Compound, Space group, Functional, Density [g/cm³], Mean distance to the nearest neighbour [Å], Lattice constant a [Å], Lattice constant c [Å], Mean distance from the S site to its 4 nearest neighbours [Å], expt.
wurtzite ZnS, P63mc, DFT-PBEsol, 4.203, 2.320, 3.784, 6.210, 2.321, "density 4.09 g/cm³ (wurtzite 2H, X-ray density), a = 3.814, c = 6.258 Å (wurtzite, 298 K)"